Simulation summary

At the r2SCAN+rVV10 with HSE06 band edges level, I4/mmm ZrH2(101) on I-42d CaGeN2(110) (remark: this method failed a lab check: a barrier's change between two metals on one substrate) shows an n-type barrier height of 2.07 eV and a p-type barrier height of 1.94 eV.
At the HSE06 with r2SCAN's spin-orbit shift level, Mo0.5W0.5S2 on ZrSeS shows a theoretical band gap E<sub>g</sub> of ZrSeS of 1.376 eV and a theoretical band gap E<sub>g</sub> of Mo<sub>0.5</sub>W<sub>0.5</sub>S<sub>2</sub> of 2.051 eV.